Computed values

Compound & Space group & System & Theory & Result \\
\hline
Ga2PAs & Pmn21 & - & DFT-PBEsol & longest distance from As to its first shell of neighbours 2.449 Å \\
ordered ZnGeAs$_{0.5}$P$_{1.5}$ & C2 & at 1.5 GPa & DFT-r2SCAN & longest distance from As to its first shell of neighbours 2.428 Å; change in volume -1.766 % \\
orthorhombic Cu$_{3}$AsS$_{4}$ & - & - & DFT-PBE & longest distance from As to its first shell of neighbours 2.306 Å \\
In$_{3}$N$_{2}$As & Imm2 & -2% biaxial strain in the (001) plane & DFT-PBEsol & longest distance from As to its first shell of neighbours 2.606 Å; strain normal to the (001) plane 2.673 % \\
GaAl$_{5}$As$_{6}$ & Pmm2 & -1.5% biaxial strain in the (001) plane & DFT-PBE & longest distance from As to its first shell of neighbours 2.478 Å; strain normal to the (001) plane 1.379 % \\
TaNb$_{2}$AsO$_{10}$ & Pm & -3% uniaxial strain along [010] & DFT-r2SCAN & longest distance from As to its first shell of neighbours 1.955 Å; mean transverse strain 0.905 % \\
MnAs & Pnma & - & DFT-PBEsol & longest distance from As to its first shell of neighbours 2.537 Å \\
AlB$_{5}$As$_{6}$ & Pm & +2% biaxial strain in the (100) plane & rev-vdW-DF2 & longest distance from As to its first shell of neighbours 2.413 Å; strain normal to the (100) plane -0.750 % \\
Ga6PAs2Sb3 & Pm & -1.5% uniaxial strain along [001] & DFT-PBE & longest distance from As to its first shell of neighbours 2.536 Å; mean transverse strain 0.334 % \\
LiGaAsCl & I2$_{1}$2$_{1}$2$_{1}$ & at 6 GPa & DFT-PBE & longest distance from As to its first shell of neighbours 2.555 Å; change in volume -15.75 % \\
NbAsP & Cm & -1.5% uniaxial strain along [010] & DFT-PBEsol & longest distance from As to its first shell of neighbours 3.339 Å; mean transverse strain 0.320 % \\
GeSiAs2O & Cc & -1.2% biaxial strain in the (100) plane & DFT-PBEsol & longest distance from As to its first shell of neighbours 2.464 Å; strain normal to the (100) plane 0.281 % \\
ordered In$_{0.5}$Ga$_{0.5}$P$_{0.5}$As$_{0.5}$ & Cm & -1.5% biaxial strain in the (001) plane & DFT-PBE & longest distance from As to its first shell of neighbours 2.632 Å; strain normal to the (001) plane 1.162 % \\
ordered FeAs$_{0.5}$Sb$_{0.5}$ & Amm2 & - & DFT-PBEsol & longest distance from As to its first shell of neighbours 2.454 Å \\
PtNiAlAs & Pmn2$_{1}$ & +1.5% biaxial strain in the (001) plane & DFT-PBE & longest distance from As to its first shell of neighbours 2.919 Å; strain normal to the (001) plane -2.079 % \\
In$_{3}$PAsSb & Imm2 & +1.5% biaxial strain in the (001) plane & DFT-PBE & longest distance from As to its first shell of neighbours 2.698 Å; strain normal to the (001) plane -1.651 % \\